Computed values

low-density amorphous InGaZnO₄ (5.53 g/cm³), O atom (bonded to 2 In and 1 Zn; to 2 In and 2 Zn without the defect; 2.99 Å from the defect) at an O vacancy (charge +2; the missing O was bonded to 1 In and 2 Ga; nearest metals In at 2.3 Å, Ga at 2.5 Å, Zn at 2.9 Å, Ga at 3.1 Å and Ga at 3.5 Å); r2SCAN (remark: not checked against measurements; a learned potential made the glass; without the cell's charged background, about 0.2 eV higher per unit of positive charge; with the core hole its sign may differ); O 1s XPS binding energy shift (initial-state approximation) referenced to the mean of all O sites in the defect-free film: -0.58 eV; ΔE_B(O 1s, initial state) with respect to the same site in the defect-free cell: -0.12 eV